First-principles data

Rh7Ag in Fm-3m, +2.4% biaxial strain in the (001) plane, other dimensions held by GFN1-xTB (tight binding) -> E(ε) − E(0) 20.70 meV per atom, mean in-plane stress σ<sub>∥</sub> (positive = tensile) 8.121 GPa
Au<sub>2</sub>Ag<sub>5</sub> in I4/mmm, +2% biaxial strain in the (100) plane, other dimensions held by GGA-PBEsol -> E(ε) − E(0) 11.72 meV per atom, mean in-plane stress σ<sub>∥</sub> (positive = tensile) 5.272 GPa
GaTi<sub>2</sub>C MAX phase, -3% biaxial strain in the (11-20) plane by SevenNet-0 (machine-learned potential) -> E(ε) − E(0) 19.50 meV per atom, mean in-plane stress σ<sub>∥</sub> (positive = tensile) -7.568 GPa
NiPt<sub>7</sub> in Fm-3m, -3% uniaxial strain along [111] by HSE06 hybrid DFT (remark: doubtful: the cells may be in different spin or electronic states, so their differences needn't come from the stated change) -> E(ε) − E(0) -66.62 meV per atom, longitudinal stress in uniaxial tension (+) or compression (−) -9.611 GPa
RuCaO<sub>4</sub> in I4<sub>1</sub>/amd, -1% biaxial strain in the (001) plane by MACE-MPA-0 (machine-learned potential) -> E(ε) − E(0) 1.068 meV per atom, mean in-plane stress σ<sub>∥</sub> (positive = tensile) -1.136 GPa
Hg<sub>2</sub>Cd<sub>3</sub>S<sub>3</sub>Te<sub>2</sub> in I-4m2, -1.2% uniaxial strain along [001] by Stillinger-Weber (force field) -> E(ε) − E(0) 0.631 meV per atom, longitudinal stress in uniaxial tension (+) or compression (−) -0.595 GPa
Cd<sub>4</sub>S<sub>2</sub>SeTe in P3m1, -3% uniaxial strain along [0001], other dimensions held by MACE-MPA-0 (machine-learned potential) -> E(ε) − E(0) 5.984 meV per atom, longitudinal stress in uniaxial tension (+) or compression (−) -2.154 GPa
PtCo in P-3m1, +1% biaxial strain in the (0001) plane by SevenNet-l3i5 (machine-learned potential) (remark: doubtful: it relaxed to a cell whose proportions differ from the given one's by over 8%) -> E(ε) − E(0) 4.534 meV per atom, mean in-plane stress σ<sub>∥</sub> (positive = tensile) 4.886 GPa
kyanite (Al<sub>2</sub>SiO<sub>5</sub>), +2% biaxial strain in the (001) plane, other dimensions held by PET-MAD-S 1.6 (machine-learned potential) (remark: doubtful: a label or description may not fit the structure that was computed) -> E(ε) − E(0) 9.442 meV per atom, mean in-plane stress σ<sub>∥</sub> (positive = tensile) 7.835 GPa
Al<sub>3</sub>GaN<sub>2</sub>As<sub>2</sub> in Cm, -1% biaxial strain in the (010) plane by r2SCAN meta-GGA -> E(ε) − E(0) 2.078 meV per atom, mean in-plane stress σ<sub>∥</sub> (positive = tensile) -2.088 GPa
arsenopyrite-type iridium pernitride, -2.25% biaxial strain in the (100) plane by PET-MAD-S 1.6 (machine-learned potential) -> E(ε) − E(0) 24.39 meV per atom, mean in-plane stress σ<sub>∥</sub> (positive = tensile) -19.56 GPa
ReMoSe<sub>4</sub>, ultrathin sheet, -0.5% uniaxial strain along a shortest lattice vector by PET-OMat-S (machine-learned potential) -> E(ε) − E(0) 0.227 meV per atom, uniaxial stress (tension positive) -0.388 N/m
NbGaBa<sub>2</sub>O<sub>6</sub> in P4/mmm, -0.8% uniaxial strain along [100] by r²SCAN+D3(BJ)-ATM -> E(ε) − E(0) 0.694 meV per atom, longitudinal stress in uniaxial tension (+) or compression (−) -2.126 GPa
Sn<sub>2</sub>CuAu<sub>7</sub>Ag in Cm, -0.75% uniaxial strain along [100] by PET-OMat-S (machine-learned potential) -> E(ε) − E(0) 0.112 meV per atom, longitudinal stress in uniaxial tension (+) or compression (−) -0.241 GPa
triclinic niobium trisulfide, +1.6% biaxial strain in the (001) plane by r²SCAN+D3(BJ) -> E(ε) − E(0) 4.811 meV per atom, mean in-plane stress σ<sub>∥</sub> (positive = tensile) 2.631 GPa
Mn5CoNi in R3m, -2% biaxial strain in the (0001) plane by PET-OMAD-S (machine-learned potential) -> E(ε) − E(0) 14.93 meV per atom, mean in-plane stress σ<sub>∥</sub> (positive = tensile) -12.29 GPa
Y<sub>5</sub>PAs<sub>4</sub> in Immm, +2.4% biaxial strain in the (001) plane by PET-OMat-S (machine-learned potential) -> E(ε) − E(0) 12.81 meV per atom, mean in-plane stress σ<sub>∥</sub> (positive = tensile) 3.407 GPa
V3Cr4 in R-3, -0.5% uniaxial strain along [0001] by MACE-MPA-0 (machine-learned potential) -> E(ε) − E(0) 0.176 meV per atom, longitudinal stress in uniaxial tension (+) or compression (−) -0.913 GPa
CdZrN2 in I41/amd, +1.5% uniaxial strain along [001], other dimensions held by PET-OMAD-S (machine-learned potential) -> E(ε) − E(0) 1.597 meV per atom, longitudinal stress in uniaxial tension (+) or compression (−) 2.715 GPa
GeAs<sub>4</sub>STe<sub>6</sub> in P-3m1, +1.5% biaxial strain in the (0001) plane by SCAN+rVV10 -> E(ε) − E(0) 3.574 meV per atom, mean in-plane stress σ<sub>∥</sub> (positive = tensile) 1.459 GPa
Rb2CaMgSb2 in P-4m2, +0.5% uniaxial strain along [001] by GGA-PBEsol -> E(ε) − E(0) 0.063 meV per atom, longitudinal stress in uniaxial tension (+) or compression (−) 0.126 GPa
NiCuRb<sub>2</sub>Cl<sub>6</sub> in P-3m1, +2% biaxial strain in the (0001) plane by GGA-PBEsol (remark: doubtful) -> E(ε) − E(0) 2.221 meV per atom, mean in-plane stress σ<sub>∥</sub> (positive = tensile) 0.780 GPa
Ti4InPbN2 in P-6m2, -2.4% biaxial strain in the (0001) plane by MACE-MPA-0 (machine-learned potential) -> E(ε) − E(0) 15.76 meV per atom, mean in-plane stress σ<sub>∥</sub> (positive = tensile) -7.261 GPa
β-arsenic telluride in R-3m, +0.75% biaxial strain in the (0001) plane by vdW-DF-C09 -> E(ε) − E(0) 0.874 meV per atom, mean in-plane stress σ<sub>∥</sub> (positive = tensile) 0.714 GPa
NiPdPtCr in P2/m, -0.8% biaxial strain in the (010) plane by SevenNet-l3i5 (machine-learned potential) -> E(ε) − E(0) 1.649 meV per atom, mean in-plane stress σ<sub>∥</sub> (positive = tensile) -2.417 GPa
scandium tantalate in Cmmm, +1% uniaxial strain along [010] by GGA-PBEsol -> E(ε) − E(0) 0.878 meV per atom, longitudinal stress in uniaxial tension (+) or compression (−) 2.711 GPa
Pd<sub>3</sub>CuSr<sub>2</sub>P<sub>4</sub> in P-4m2, +3% biaxial strain in the (001) plane, other dimensions held by PET-OMat-S (machine-learned potential) -> E(ε) − E(0) 18.82 meV per atom, mean in-plane stress σ<sub>∥</sub> (positive = tensile) 5.190 GPa
Rh<sub>3</sub>Cr in Pm-3m, +2.4% uniaxial strain along [111] by SevenNet-0 (machine-learned potential) -> E(ε) − E(0) 6.303 meV per atom, longitudinal stress in uniaxial tension (+) or compression (−) 6.061 GPa
Al<sub>3</sub>InNb<sub>12</sub> in Pmmm, +0.75% uniaxial strain along [010] by GGA-PBEsol -> E(ε) − E(0) 0.300 meV per atom, longitudinal stress in uniaxial tension (+) or compression (−) 1.482 GPa
perovskite BiSrO<sub>3</sub>, +1.5% shear strain between [100] and [010] by r2SCAN meta-GGA -> E(ε) − E(0) 0.696 meV per atom, shear stress component 0.961 GPa
CuC2N3 in Cmcm, +2.4% shear strain between [001] and [100] by PET-MAD-S 1.6+D3(BJ) (machine-learned potential) -> E(ε) − E(0) 0.071 meV per atom, shear stress component 0.065 GPa
zircon-type scandium phosphate in I4<sub>1</sub>/amd, +2.4% uniaxial strain along [100], other dimensions held by MACE-MPA-0 (machine-learned potential) -> E(ε) − E(0) 4.025 meV per atom, longitudinal stress in uniaxial tension (+) or compression (−) 4.641 GPa